- beta-Si₃N₄, P atom occupying a Si lattice site complexed with H at an interstitial site (P_Si–Hᵢ), charge 0, atom: N with 1 H at 1.01 Å and 2 Si at 1.69 Å, 1.0 Å from the defect: r2SCAN ΔSCF (remark: such values missed their lab check) core-level N 1s binding-energy shift (relative to the same site in the perfect crystal) -0.13 eV, core-level N 1s binding-energy shift (relative to the mean over N's sites in the perfect crystal) -0.43 eV, initial-state part of the N 1s shift (relative to the same site in the perfect crystal) -0.44 eV, final-state (screening) part of the N 1s shift (relative to the same site in the perfect crystal) 0.31 eV
- Ge(001)-(2×1):H, neutral Ga atom on Ge's site, 1.28 nm² simulation cell: r2SCAN+rVV10 (remark: this method missed its lab check) segregation energy from the ninth atomic layer to the sixth atomic layer (negative if favourable) 0.02 eV, segregation energy from the ninth atomic layer to the top atomic layer, with that site's H gone to the gas as ½ H2 (negative if favourable) 0.26 eV
- an isolated pair of neutral Ru and Ba atoms, lowest electronic state found, classical scattering by the repulsive part of the potential, by centre-of-mass energy: scalar-relativistic LDA (remark: not checked against measurements) momentum-transfer cross section (at 100 eV) 5.07 Å², momentum-transfer cross section (at 300 eV) 3.44 Å², momentum-transfer cross section (at 1000 eV) 1.97 Å², momentum-transfer cross section (at 3000 eV) 1.07 Å²
- bare Ru(0001) surface, reaction MoCl5 → MoCl4* + Cl* at a full inhibitor layer of pyridine (bound by pyridine → pyridine*; 2.5 per nm²), 1.57 nm² surface unit cell, gas-phase pressure of 10 Pa: transition-state theory on r2SCAN+rVV10 (remark: not checked against measurements; includes a rearrangement of the surface; the inhibitors move aside, over an unknown barrier; with estimated vibrations) log10 of the reverse rate constant in s⁻¹ (400 °C) 10.3, log10 of the reaction probability per collision (400 °C) 0.0
- low-density a-InGaZnO₄ model with ρ = 4.75 g·cm⁻³, Zn atom (bonded to 4 O; 3.51 Å from the defect) at interstitial H (charge -1; as H on metal; nearest metals Ga at 1.6 Å, Ga at 3.3 Å, Zn at 3.5 Å, Zn at 3.5 Å and Ga at 3.6 Å): r²SCAN (remark: not checked against measurements; a learned potential made the glass; usually not the lowest form at this charge; includes a lasting rearrangement of the glass; without the cell's charged background, about 0.2 eV higher per unit of positive charge; with the core hole its sign may differ) initial-state Zn 1s binding-energy shift (relative to its element's mean in the defect-free film) -0.36 eV, initial-state Zn 1s binding-energy shift (relative to the same atom without the defect) -0.18 eV
- a-HfO₂ (initially 6.7 OH/nm²) with 6.7 OH/nm² replaced by Cl, reaction OH(surface) + 1/2 Cl2(g) → Cl(surface) + 1/2 O2(g) + 1/2 H2(g), in-plane supercell area: 1.20 nm2: HSE06//r2SCAN+rVV10 (remark: not checked against measurements; a rebuilt layer, which a real surface needn't reach; one patch of a glass that a learned potential made) mean reaction energy (from zero up to this coverage) 1.56 eV
- a-Al₂O₃/ML-MoS₂, O atom (bonded to 3 Al at 1.76 to 1.84 Å; 1.9 Å into the amorphous Al2O3 from the interface) in a stack: r2SCAN ΔSCF on HSE06+D3(BJ) geometries (remark: atoms' shifts narrowly missed their lab check; one small model of the interface) core-level O 1s binding-energy shift (relative to the mean line inside the amorphous Al2O3) 0.18 eV
- bare Si(100), with buckled dimers (p(2×2)), Si atom (in SiH3; bonded to 3 H, and to Si of the surface; one of 2 alike) of reacted Si2H6 (split into 2 × SiH3 (on Si)), coverage 0.85 per nm²: r2SCAN ΔSCF on r2SCAN+rVV10 geometries (remark: not checked against measurements; other products may be lower) core-level Si 2p3/2 binding-energy shift (relative to Si bonded to 3 H and Si in gaseous Si2H6) -1.65 eV, initial-state part of the Si 2p3/2 shift (relative to Si bonded to 3 H and Si in gaseous Si2H6) 0.35 eV, final-state (screening) part of the Si 2p3/2 shift (relative to Si bonded to 3 H and Si in gaseous Si2H6) -2.00 eV
- gaseous MoF4(OH)⁻, triplet, anion of: tetrafluoro(hydroxo)molybdenum: ωB97X-D3(BJ) highest Hirshfeld spin population on one F atom 0.11, Hirshfeld spin population on the hydroxo ligand 0.04
- gas-phase reaction TeH(SH) → Te + H2S: transition-state theory on PBE0-D3(BJ) (remark: not checked against measurements; the products need a change of spin) log10 of the high-pressure rate constant in s⁻¹ (200 °C) -1.7, log10 of the high-pressure rate constant in s⁻¹ (300 °C) 0.9, log10 of the high-pressure rate constant in s⁻¹ (400 °C) 2.7
- gaseous CuFCl⁺, triplet, cation of: chlorofluorocopper: ωB97X-D3(BJ) (remark: a ground state's spin is unsure) Cu-F distance 1.687 Å, Cu-Cl distance 2.246 Å, Cl-Cu-F angle 180 degrees
- 3C-SiC (F-43m) with Te on 6.25% of the C sites (3.0×10²¹ cm⁻³), periodic array of neutral dopants, at the undoped r2SCAN lattice, no spin-orbit coupling: r²SCAN (remark: the same calculation in HSE06 missed its lab check) optical effective mass (undoped host with as many electrons in rigid bands) 0.464 m_e, unscreened plasma energy (undoped host with as many electrons in rigid bands) 4.24 eV
- interstitial H₂ molecule in 1:1:2 amorphous In-Ga-Zn oxide (ratio In:Ga:Zn), averaged over void-adjacent sites: r2SCAN + transition-state theory (remark: a learned potential made the glass; not checked against measurements) log10 of the lowest-barrier hop's rate per second (charge 0, from H2 to one H on metal and a hydroxyl, at 100 °C) 5.7, log10 of the lowest-barrier hop's rate per second (charge 0, from H2 to one H on metal and a hydroxyl, at 250 °C) 7.4, log10 of the lowest-barrier hop's rate per second (charge 0, from H2 to one H on metal and a hydroxyl, at 400 °C) 8.4
- reaction H2* + F* → HF* + H* on Mo/N-terminated β-Mo2N(001): RPBE//rev-vdW-DF2 (remark: not checked against measurements) reaction energy (each species adsorbed separately) 1.09 eV
- cubic Ag (Fm3̄m), In-Pd complex formed by replacing two Ag atoms with one In and one Pd, cell with 108 lattice sites, actual separation 2.79 Å, nominal site separation 2.90 Å, 4 mutual host neighbours: r²SCAN change in the relaxation volume on pairing 0.2 Å³, largest displacement of a host atom 0.04 Å, Bader charge of In 0.51 e, shortest In-Ag distance 2.90 Å, displacement of In off the lattice site 0.08 Å, Bader charge of Pd -0.29 e
- otherwise H-covered Ge(110), reaction CH3* + H* → CH4(g) (recombinative desorption) at two bonded surface atoms (Ge-CH3 and Sn-H), 1.36 nm² cell: HSE06-D3(BJ)//r2SCAN+rVV10 with a ωB97M-V cluster correction (remark: not checked against measurements; the surface rearranged as it relaxed) reaction energy (to the separated products) 0.74 eV, reaction energy (to the adsorbed products, before desorption) 0.55 eV, desorption energy of the gaseous product 0.19 eV
- tetragonal Mg₂Ir₅AlB₂ (P4/mbm), after r2SCAN structural relaxation: r²SCAN ballistic conductance per area (across the (001) plane) 0.645 ×10¹⁵ S/m², ballistic conductance per area (across the (100) plane) 0.375 ×10¹⁵ S/m², ballistic conductance per area (across the (110) plane) 0.358 ×10¹⁵ S/m², ballistic conductance per area (across the (101) plane) 0.628 ×10¹⁵ S/m², ballistic conductance per area (across the (111) plane) 0.616 ×10¹⁵ S/m²
- amorphous In-Zn oxide (In:Zn = 1:3), O atom (neighbours Zn at 1.97 Å (which has 4 O), Zn at 1.99 Å (4 O), Zn at 2.01 Å (5 O), Zn at 2.02 Å (4 O)), defect-free, quenched sample 3, 1 eV broadening, energy scale calibrated to ZnO's measured peak: r2SCAN with half a core hole (remark: such values missed their lab check; a learned potential made the glass) onset of the O K-edge absorption (where the cross-section reaches 0.25 Mb) 531.32 eV, centroid of the O K-edge absorption (over 528 to 548 eV) 538.96 eV, peak energy of the O K-edge absorption (1st of 4 peaks) 533.0 eV, peak energy of the O K-edge absorption (2nd of 4 peaks) 537.5 eV, peak energy of the O K-edge absorption (3rd of 4 peaks) 542.8 eV, peak energy of the O K-edge absorption (4th of 4 peaks) 546.7 eV
- Mo–O bond-breaking reaction of the MoO₃ model cluster MoO₂(OH)-OMoO₂OH with AcOH in water, 3 added explicit waters, c(etchant) = 1 mol/L, via initial addition of the new group to the metal: PBE0-D3(BJ)/SMD//B3LYP-D4 (remark: this method missed its lab check; includes the metal's uptake of water; the metal may hold too few waters; forms with a further bridge, which can be much lower, were left out) Gibbs energy of the product complex relative to the separated reactants (25 °C) 33.1 kJ/mol
- rutile TiO2, (001) film at 0% biaxial strain, space group I212121, the ideal rutile cell's axes a ≤ b: GGA-PBEsol (remark: not checked against measurements; its symmetry isn't settled) lattice constant a 4.593 Å, lattice constant b 4.593 Å, lattice constant c 2.939 Å, volume per formula unit 31.00 Å³
- cubic Cu (Fm3̄m), Cu-site Au at the energy barrier top for 1/6[112̄] shear on (111): PBEsol on r2SCAN geometries (remark: not checked against measurements) segregation energy (on the site nearest the fault plane, negative if bound) -0.068 eV
- surface-hydroxylated (0001) α-Al₂O₃ (areal density of bridging OH = 15.3 nm⁻²), F atom (bonded to Al; one of 3 alike) of intact adsorbed AlF3, θ = 0.73 nm⁻²: r2SCAN on r2SCAN+rVV10 geometries Bader charge of F (ground state) -0.86 e, Bader charge of F (with the core hole, counting its charge) 0.01 e, adsorbate's gain of Bader electrons with the core hole (which overstates the charge transfer) 0.09, range of the initial-state F 1s shifts over the like atoms (highest less lowest) 0.45 eV
- CH₃-capped (101) facet of SiO₂ in the α-cristobalite phase with 4.9 Si–CH₃ bonds per nm², surface Si atom (bonded to 4 O; 2.8 Å below the surface's top heavy atom; one of 4 alike): PBEsol ΔSCF on r2SCAN+rVV10 geometries (remark: its lab check passed, but had no case like this) core-level Si 2p3/2 binding energy (from the vacuum level, calibrated to one measured line) 107.27 eV
- a-InGaO (In:Ga = 3:1), In atom (neighbours O at 2.05, 2.14, 2.15, 2.19 and 2.19 Å; nearest metal Ga at 3.11 Å), melt-quench model no. 3, without defects: HSE06 ΔSCF on r2SCAN geometries (remark: not checked against measurements; a learned potential made the glass) core-level In 3d binding-energy shift (relative to its element's mean in the defect-free film) 0.37 eV
- V_O defect in the interface region of a-HfO₂ on a-In₃GaZn₂O₈, 3-coordinated site (all Hf) in amorphous HfO₂, 5.5 Å away from interface 2: TASK (remark: one site in one model; one charge is only metastable; not converged with the cell's size; a lower structure may be missing; the same calculation in HSE06 missed its lab check) transition level above valence band of amorphous In3GaZn2O8 (+2/0) 3.54 eV
- non-crystalline MgAl₂O₄, reaction Al-O + H2O → Al-OH + H-O of one molecule with one Al-O bond, single site picked for low TS energy, d(Al–O) = 1.84 Å, attacked Al coordination 5 O, leaving O coordination 2 Al + 1 Mg, angles to the bond at that O = 94°, 141°: PBE0-D3(BJ) on r2SCAN+rVV10 geometries (remark: not checked against measurements; a learned potential made the glass; other bonds change too; the search is unsure in glasses with a metal) energy of the molecule beside the bond before it reacts (relative to the free gas and the empty glass) -0.60 eV
- oxygen vacancy in amorphous In–Ga–Zn–O (In:Ga:Zn = 1:3:6), mean across sites: r²SCAN (remark: a learned potential made the glass; probably too shallow; leaves out levels buried in the valence band, so may be too shallow; some of its traps are shallow in r2SCAN, and may ionise in a larger cell) filled Kohn-Sham defect level relative to the conduction band minimum (charge 0) -0.99 eV
- SiClCH₃* → SiCH₃* + Cl* on the Si-terminated tetragonal MoSi₂(112) surface: optB88-vdW//rev-vdW-DF2 (remark: the same calculation in rev-vdW-DF2 missed its lab check) activation barrier from the adsorbed reactant 0.33 eV
- SiCl₄ + SiHCl₃ → Si₂Cl₆ + HCl (silylation, gas phase): CCSD(T)//ωB97X-D3(BJ) (remark: not checked against measurements) reaction enthalpy at 298 K 91.1 kJ/mol
- Al-doped rutile TiO₂ with 2 Al replacing Ti and 1 O vacancy per 16 formula units, (101) film, biaxial strain ε = -1%, minimum-energy configuration among those sampled, P1: GGA-PBEsol (remark: not checked against measurements; the rutile cell can't hold a distortion that may lower it; for one orientation of the dopants) lowest zone-center optical phonon (47-atom cell, no LO-TO splitting) 19 cm-1, highest zone-center optical phonon (47-atom cell, no LO-TO splitting) 892 cm-1
- FCC Rh grain boundary (Σ9, asymmetric tilt, axis [11̄0], planes (111)/(1̄1̄5)): RPBE (remark: the same calculation in r2SCAN missed its lab check) grain boundary energy 1.116 J/m²
- α-GaN, F atom occupying a N lattice site (FN), charge +1, spin 1/2, about Cs symmetry, nucleus: Ga with 3 N at 1.90 to 1.91 Å and 1 F at 2.07 Å, 3.44 Å from the atom with the most spin, mean of 2 alike: r2SCAN on HSE06 geometries (remark: this charge is never the stable one) quadrupole coupling eQVzz/h of ⁶⁹Ga 74.5 MHz, net spin on the atom (in its Voronoi cell) 0.033 electrons